Calculated properties

trigonal HgHfF$_6$ [P$\bar{3}$1c, No. 163] / HSE06 / calculated least direct gap 5.89 eV / density 5.60 g/cm³ / energy above competing phases 8 meV/atom
orthorhombic Be$_4$Si$_2$O$_7$Cl$_2$ [Cmc2$_1$, No. 36] / HSE06 / magnetic moment 0.00 μB per atom